Q: What does DFT-HSE06 give for the (001) surface of HfPd8Al2 (space group Immm) (18.2 Å slab)?
A: The density of states within about 0.2 eV of the Fermi level is 0.238 states/eV per atom.

Task: estimate the r2SCAN+SOC result for the (0001) surface of Nb3W (space group R-3m) (3.7 Å film).
Answer: density of states within about 0.2 eV of the Fermi level 1.020 states/eV per atom